Simulation summary

PtI2 (platinous iodide) (Im-3m, no. 229), nonmagnetic calculation
functional: r2SCAN+rVV10
enthalpy of formation: -0.1 eV/atom
experiment: PtI2 (phase not stated): formation enthalpy = -17 kJ/mol (298.15 K)